Task: estimate the r²SCAN result for In₂NV₆ [Fm-3m].
Answer: ΔEf -0.27 eV atom⁻¹